Simulation summary

Formula & System & Theory & E(cation//rearranged cation) − E(cation//neutral) [eV] & Energy change of the anion on relaxation from the neutral geometry [eV] \\
\hline
gaseous NbH5 & name: niobium pentahydride & ωB97M-V//ωB97X-D3(BJ) & -3.63 & -0.21 \\